{"compound": "Pt2SSe2Te", "space_group": "Cm", "system": "I substituting for S (site 1 of 2), 1 in 6", "method": "rVV10", "substitution energy [eV]": 0.51}
{"compound": "Al1 Fe1 O6 Sr2", "space_group": "P4/mmm, no. 123", "system": "neutral Al vacancy (V_Al), 40-atom cell, from the pure elements", "method": "HSE", "remark": "doubtful: it includes the strain energy of another functional's geometry", "defect formation energy [eV]": 12.96}
{"compound": "(110)-oriented Al2 Co2 Ni1 Pt1 surface", "space_group": "P4mm, no. 99", "system": "7.9 Å film", "method": "r²SCAN", "work function [eV]": 4.96}
{"compound": "Al1 Ga1 La1 Zn2", "space_group": "Imm2, no. 44", "method": "PET-MAD-S 1.6 (machine-learned potential)", "lowest optical phonon at the zone centre (negative if imaginary) [cm⁻¹]": 59.13}
{"compound": "ScIr2Ga7", "space_group": "Fmmm", "system": "Hg substituting for Ga (4-fold site), 1 in 21", "method": "r²SCAN", "density of states within about 0.4 eV of the Fermi level [states/eV per atom]": 0.410}
{"compound": "Al1 Ni2 Si3 Ta1 Ti1", "space_group": "Pmm2, no. 25", "method": "GGA-PBEsol", "volume [Å³/atom]": 13.3}
{"compound": "Al2 Co1 Ni2 Pt1", "space_group": "P4mm, no. 99", "system": "Ru atom occupying a Co lattice site (Ru_Co), 1 in 4", "method": "r²SCAN", "remark": "doubtful: the result may have an error that comes from the set-up or the analysis", "mean distance from the doped site to its 13 nearest neighbours [Å]": 2.690}
{"compound": "Li2 S4 Th1 Tl2", "space_group": "C2/m, no. 12", "system": "neutral S on the Tl site (S_Tl), 36-atom cell, from the pure elements", "method": "HSE", "remark": "doubtful: it includes the strain energy of another functional's geometry", "defect formation energy [eV]": 2.26}
{"compound": "(110)-oriented Ba2 Zn1 surface", "space_group": "I4/mmm, no. 139", "system": "5.7 Å film", "method": "DFT-LDA", "remark": "doubtful: it includes the strain energy of another functional's geometry", "surface energy [J/m2]": 0.66}
{"compound": "Co1 Pt3 Se6", "space_group": "R-3, no. 148", "method": "r²SCAN", "volume [Å³/atom]": 20.3}
{"compound": "(001)-oriented I3 In1 Mn1 surface", "space_group": "C2/m, no. 12", "system": "10.6 Å film", "method": "GGA-PBEsol", "remark": "not the ground state", "surface energy [J/m2]": 0.04}
{"compound": "(100)-oriented Ba1 P1 Ru1 Zn1 surface", "space_group": "P4/nmm, no. 129", "system": "7.9 Å film", "method": "r2SCAN+SOC", "remark": "doubtful: it includes the strain energy of another functional's geometry", "surface energy [J/m2]": 0.79}
{"compound": "(100)-oriented In5 Pt1 surface", "space_group": "P2_1/m, no. 11", "system": "12.5 Å film", "method": "GGA-PBEsol", "density of states within about 0.4 eV of the Fermi level [states/eV per atom]": 0.432}
{"compound": "I6 Na2 Sn1 Sr1", "space_group": "R3, no. 146", "system": "Hg atom occupying a Na lattice site (Hg_Na) (site 2 of 2), 1 in 6", "method": "TASK", "net spin moment of the cell [μB]": 1, "largest spin moment on one atom [μB]": 0.389}
{"compound": "Be2 S3 Se2 Zn3", "space_group": "R3m, no. 160", "system": "neutral Zn vacancy (V_Zn) (next to 3 S and 1 Se), 70-atom cell", "method": "r2SCAN+rVV10", "remark": "doubtful: the moment doesn't fit the electron count, so bands are partly filled on this k-mesh", "net spin moment of the cell [μB]": 1, "largest spin moment on one atom [μB]": 0.082}
{"compound": "(110)-oriented Co1 Cu2 Pt1 surface", "space_group": "P4mm, no. 99", "system": "3.8 Å film", "method": "HISS", "work function [eV]": 4.97}